DFT results

Task: estimate the DFT-PBEsol result for a substitutional Na impurity at the Cs site in cubic CsRb<sub>3</sub>H<sub>4</sub> in Pm-3m (1 in 4).
Answer: a-axis lattice constant 5.932 Å, average distance from the dopant site to its 6 nearest neighbors 2.697 Å and volumetric strain based on volume per atom -4.693 %

Q: What does DFT-PBE give for the monoclinic HfTiSi<sub>2</sub>(110) surface in P2<sub>1</sub>/m (15.1 Å film)?
A: The work function φ is 3.35 eV.